Calculated properties

sodium lanthanum cadmium phosphide (NaLaCd4P4) (P2/m), (1 0 0) face, 21.0 Å film / DFT (PBEsol) / E_surf: 0.5 J m⁻²
SnSi2CGe2 (Imm2), (1 0 0) face, 5.8 Å film / DFT (PBEsol) (remark: doubtful: it includes the strain energy of another functional's geometry) / E_surf: 1.2 J m⁻²
scandium tantalum germanide (ScTaGe4) (F222), (1 1 0) face, 8.9 Å film / PET-OMat-S (machine-learned potential) / E_surf: 1.4 J m⁻²
VTiGeSi3 (C2), (1 0 0) face, 6.2 Å film / DFT (PBEsol) / E_surf: 2.0 J m⁻²